First-principles data

Ge$_{2}$SiC (space group P3m1), Ga replacing Ge (next to 1 C), site fraction 1/18 | PBE+D3(BJ) (remark: doubtful: it includes the strain energy of another functional's geometry) | substitution energy: 0.0 eV